First-principles data

trigonal Ca3Ni2Zn2Sb4 (P-3m1, trigonal) | MGGAC | electronic density of states near the Fermi level (within about 0.4 eV) 0.536 states/eV per atom
orthorhombic Ti2CoNiSi2 (Pmc21, orthorhombic), neutral V_Ni, pure-element reservoirs, 24-atom supercell | DFT-r2SCAN | E_f 2.57 eV